Computed values

Crystal & System & Functional & Remark & Distance in the product between the formerly bonded N and H atoms [Å] & Residual N···H Mayer bond order in the product after cleavage of that bond & Cu-N distance in the product (new bond) [Å] & MBO(Cu–N) for the new bond in the product & Cu-H distance in the product (new bond) [Å] & MBO(Cu–H) for the new bond in the product \\
\hline
gas-phase activation of NH$_{3}$ by Cu(acac) to give the oxidative addition product CuH(acac)(NH$_{2}$) & acac: acetylacetonate & ωB97X-D3(BJ) & a species has a lower, rearranged form; a species is a high-lying triplet, not what would really form & 2.55 & 0.00 & 1.97 & 0.56 & 1.55 & 0.90 \\